Simulation summary

- (010)-oriented Al2GaSb3 surface (space group Cc), thickness t = 6.5 Å: LDA electron affinity 4.95 eV
- ZnTa2O6 (space group P42/mnm), (001) surface, 13.7 Å film: OFR2 electron affinity 4.51 eV
- (11-20)-oriented VPbAsO6 surface (space group P312), thickness t = 10.0 Å: LDA electron affinity 5.80 eV
- Zr2S3Se (space group Pmn21), sheet, 1 layer: mBEEF electron affinity 5.40 eV